DFT results

W3Ir (Pm-3n), on the lattice of Cr3Ir by SevenNet-0 (machine-learned potential) (remark: without LO-TO splitting) -> highest Γ-point phonon frequency 304 cm⁻¹